Computed values

## C4 K2 N4 Pd1 S4 [P21/c]
r²SCAN shifted to the HSE06 gap results
refractive index at long wavelengths: 1.94
electronic permittivity: 3.75
refractive index at 589 nm: 2.03
birefringence at long wavelengths: 0.494
birefringence at 589 nm: 0.592
Abbe number: 12

## I2 Sn1 Y2 [P-3m1]
r²SCAN+rVV10 shifted to the HSE06 gap results
refractive index at long wavelengths: 3.52
electronic permittivity: 12.4
refractive index at 589 nm: 2.26
birefringence at long wavelengths: 0.934
birefringence at 589 nm: 1.825
onset of direct absorption at 1 per μm: 0.83 eV